Calculations on interstitial In in amorphous Ta75Si25 (relaxation started from the biggest holes in the network, averaged over sites) with r2SCAN (remark: this method missed its lab check; a learned potential made the glass; some hops don't start from their lowest state; single hops understate the barrier to diffusion) yield a lowest single-hop migration barrier of 1.20 eV and an E_sol at the saddle point of the easiest hop, referenced to bulk In of 3.79 eV. With r2SCAN, we obtain for interstitial K in amorphous MoN (relaxation started from the biggest holes in the network, averaged over sites) (remark: this method missed its lab check; a learned potential made the glass; other atoms move most in some hops; the glass settled further at some sites; single hops understate the barrier to diffusion) a lowest single-hop migration barrier of 1.83 eV. Calculations on interstitial P in amorphous Ti38B25N37 (relaxation started from the biggest holes in the network, averaged over sites) with PBEsol on r²SCAN geometries (remark: the same calculation in r2SCAN missed its lab check; a learned potential made the glass; some hops don't start from their lowest state; single hops understate the barrier to diffusion) yield a lowest single-hop migration barrier of 1.41 eV and an E_sol at the saddle point of the easiest hop, referenced to bulk P of 1.72 eV. Calculations on an extra Bi atom in amorphous Ru50Ti50 (relaxed from the largest voids, mean over sites) with RPBE on r²SCAN geometries (remark: the same calculation in r2SCAN missed its lab check; a learned potential made the glass; other atoms move most in some hops; single hops understate the barrier to diffusion) yield a lowest single-hop migration barrier of 0.74 eV. Calculations on interstitial Ga in amorphous Ta40W35Si25 (relaxation started from the biggest holes in the network, averaged over sites) with RPBE on r²SCAN geometries (remark: the same calculation in r2SCAN missed its lab check; a learned potential made the glass; other atoms move most in some hops; some hops don't start from their lowest state; the glass settled further at some sites; single hops understate the barrier to diffusion) yield a lowest single-hop migration barrier of 1.11 eV. Calculations on interstitial Y in amorphous Ti35Al15N50 (relaxation started from the biggest holes in the network, averaged over sites) with RPBE on r²SCAN geometries (remark: the same calculation in r2SCAN missed its lab check; a learned potential made the glass; the glass settled further at some sites; other atoms move most in some hops; single hops understate the barrier to diffusion) yield a lowest single-hop migration barrier of 1.74 eV and an E_sol at the saddle point of the easiest hop, referenced to bulk Y of 0.81 eV. With r2SCAN, we obtain for interstitial Au in amorphous MoN (relaxation started from the biggest holes in the network, averaged over sites) (remark: this method missed its lab check; a learned potential made the glass; other atoms move most in some hops; single hops understate the barrier to diffusion) a lowest single-hop migration barrier of 1.96 eV and an E_sol at the saddle point of the easiest hop, referenced to bulk Au of 3.74 eV. With PBEsol on r²SCAN geometries, we obtain for interstitial Nb in amorphous W4N (relaxation started from the biggest holes in the network, averaged over sites) (remark: the same calculation in r2SCAN missed its lab check; a learned potential made the glass; some hops end in hardly any well; other atoms move most in some hops; single hops understate the barrier to diffusion) a lowest single-hop migration barrier of 2.75 eV and an E_sol at the saddle point of the easiest hop, referenced to bulk Nb of 2.91 eV. With RPBE on r²SCAN geometries, we obtain for interstitial Sn in amorphous Ru46W28N26 (relaxation started from the biggest holes in the network, averaged over sites) (remark: the same calculation in r2SCAN missed its lab check; a learned potential made the glass; other atoms move most in some hops; some hops don't start from their lowest state; some hops end in hardly any well; single hops understate the barrier to diffusion) a lowest single-hop migration barrier of 1.52 eV and an E_sol at the saddle point of the easiest hop, referenced to bulk Sn of 2.21 eV. With PBEsol on r²SCAN geometries, we obtain for interstitial Zn in amorphous Ru46W28N26 (relaxation started from the biggest holes in the network, averaged over sites) (remark: the same calculation in r2SCAN missed its lab check; a learned potential made the glass; the glass settled further at some sites; single hops understate the barrier to diffusion) a lowest single-hop migration barrier of 1.42 eV. With PBEsol on r²SCAN geometries, we obtain for interstitial Si in amorphous NbN (relaxation started from the biggest holes in the network, averaged over sites) (remark: the same calculation in r2SCAN missed its lab check; a learned potential made the glass; other atoms move most in some hops; the glass settled further at some sites; single hops understate the barrier to diffusion) a lowest single-hop migration barrier of 1.37 eV and an E_sol at the saddle point of the easiest hop, referenced to bulk Si of 1.76 eV. With RPBE on r²SCAN geometries, we obtain for interstitial Si in amorphous Ni50Zr50 (relaxation started from the biggest holes in the network, averaged over sites) (remark: the same calculation in r2SCAN missed its lab check; a learned potential made the glass; single hops understate the barrier to diffusion) a lowest single-hop migration barrier of 0.73 eV. Calculations on interstitial In in amorphous ZrB2 (relaxation started from the biggest holes in the network, averaged over sites) with r2SCAN (remark: this method missed its lab check; a learned potential made the glass; some hops end in hardly any well; single hops understate the barrier to diffusion) yield a lowest single-hop migration barrier of 2.91 eV and an E_sol at the saddle point of the easiest hop, referenced to bulk In of 4.82 eV. Calculations on interstitial V in amorphous Hf41Si11N48 (relaxation started from the biggest holes in the network, averaged over sites) with r2SCAN (remark: this method missed its lab check; a learned potential made the glass; single hops understate the barrier to diffusion) yield a lowest single-hop migration barrier of 1.26 eV and an E_sol at the saddle point of the easiest hop, referenced to bulk V of 1.62 eV. With r2SCAN, we obtain for interstitial Zr in amorphous WSi2 (relaxation started from the biggest holes in the network, averaged over sites) (remark: this method missed its lab check; a learned potential made the glass; the glass settled further at some sites; single hops understate the barrier to diffusion) a lowest single-hop migration barrier of 1.69 eV and an E_sol at the saddle point of the easiest hop, referenced to bulk Zr of 0.46 eV. Calculations on an extra Na atom in amorphous Ti35Al15N50 (relaxed from the largest voids, mean over sites) with RPBE on r²SCAN geometries (remark: the same calculation in r2SCAN missed its lab check; a learned potential made the glass; the glass settled further at some sites; single hops understate the barrier to diffusion) yield a lowest single-hop migration barrier of 1.81 eV and an E_sol at the saddle point of the easiest hop, referenced to bulk Na of 2.52 eV.